Simulation summary

According to PBE, the (110) surface of chalcopyrite CuAlS2 in I-42d (3.7 Å film) has an ionization potential of 5.89 eV.